RaSiO3 (P212121) / r²SCAN / formation energy from the elements -3.17 eV/atom
TlBi3Te2I6(010) slab (#7) / r2SCAN+rVV10 / E_surf 0.29 J/m²